Computed values

- SrZn<sub>2</sub>O<sub>3</sub> in Pmn2<sub>1</sub>, no. 31, carriers: electrons: a model fitted to full electron-phonon transport (PBEsol, on bands fitted to HSE06's) peak power factor with electrons 3 μW/(cm K²)